Calculated properties

Formula  Case  Method  Remark  Result
thermal (non-plasma) ALD process for NiAl on Al-terminated NiAl(100) with sequential allyl(cyclopentadienyl)nickel, Al(CH3)2Cl and H2 exposures  doses: 10 Pa for 2 s then 100 Pa for 10 s then 100 Pa for 10 s, with 5 s purges  a mean-field microkinetic model on optB88-vdW//rev-vdW-DF2 (worse than guessing on published processes)  this model missed its lab check; growth from the precursor alone may be false; the precursor already loosens a ligand as it lands; the model has no sink for the precursor's carbon, so any that stays limits growth; saturation is unsure, as dense layers rebuild the surface; no growth of NiAl, with solid C favoured; that may be false, as this functional puts deposition too far uphill  net Al growth per cycle (100 °C) 0.00 atoms/nm²; net Ni growth per cycle (100 °C) 0.00 atoms/nm²; net Al growth per cycle (200 °C) 0.014 atoms/nm²; net Ni growth per cycle (200 °C) 0.014 atoms/nm²
thermal ALD of CuAl on Al/Cu-terminated η2-CuAl(001) (axes b < c < a) from Cu(hfac)2, then Al(CH3)2Cl, then H2  doses: 10 Pa for 2 s then 100 Pa for 10 s then 100 Pa for 10 s, with 5 s purges, hfac: hexafluoroacetylacetonate  a mean-field microkinetic model on optB88-vdW//rev-vdW-DF2 (worse than guessing on published processes)  this model missed its lab check; the precursor already loosens a ligand as it lands; the model has no sink for the precursor's carbon, so any that stays limits growth; saturation is unsure, as dense layers rebuild the surface; no growth of CuAl, with solid Al2O3 favoured; that may be false, as this functional puts deposition too far uphill; not yet steady  net Al growth per cycle (200 °C) 0.00 atoms/nm²; net Cu growth per cycle (200 °C) 0.00 atoms/nm²; net Al growth per cycle (400 °C) 0.0093 atoms/nm²; net Cu growth per cycle (400 °C) 0.0070 atoms/nm²